[optB88-vdW//rev-vdW-DF2] reaction HI* → H* + I* on Ru(0001) precovered with 2.9 tmm per nm², 1.02 nm² cell, tmm: trimethylenemethane (remark: the same calculation in rev-vdW-DF2 missed its lab check on clean surfaces' barriers): activation barrier relative to the adsorbed reactant = 0.33 eV, reverse reaction barrier with respect to separately adsorbed products = 2.38 eV
[rev-vdW-DF2] H2O(a) → OH(a) + H(a) on the Ir(211) surface with a preadsorbed oxygen density of 9.1 atoms/nm², in-plane cell area 1.09 nm² (remark: this method missed its lab check on clean surfaces' barriers; the layer has a lower arrangement that the search missed; the search may have missed a lower arrangement of the layer): activation barrier relative to the adsorbed reactant = 1.35 eV, Ea,app (from the gas-phase reactant) = 0.35 eV, difference in gas-referenced transition-state energy between the covered and clean surfaces (covered − clean) = 0.46 eV